Simulation summary

## ordered Al0.25In0.25Ga0.5As (space group #115), under uniaxial strain of -1.5% in the [110] direction
PBEsol results
unit cell dimension a: 4.070 angstrom
unit cell dimension c: 23.26 angstrom
density: 5.008 g/cm^3
average nearest-neighbor distance: 2.484 angstrom
minimum first-shell coordination distance d_min of As: 2.467 angstrom
distance from arsenic to the furthest atom in its first coordination sphere: 2.597 angstrom

## HfZrGe2O8 (space group I-4), at 10 GPa
PBE results
cell volume per atom: 10.2 Å³/atom